We ran PBEsol on F atom adsorption on the (0001) surface of Ru (#194) (F at a mid-terrace hcp site, coordinated to 3 terrace Ru atoms, one F every 8.1 Å along the step direction, B-type step (close-packed, triangular microfacet), unreconstructed stepped (011̄9) surface with alternating A/B steps and terraces averaging 10.5 Å wide) (remark: converged only to about 0.04 eV) and found that its ΔΦ relative to the clean surface is 0.06 eV. We ran LAK on r²SCAN geometries on an O atom (bonded to 1 In, 2 Ga and 1 Zn at 1.86 to 2.33 Å) in amorphous InGaZnO4 (defect-free, quenched sample 4) (remark: such values missed their lab check; a learned potential made the glass) and found that its ¹⁷O QCC (C_Q) is 3.01 MHz.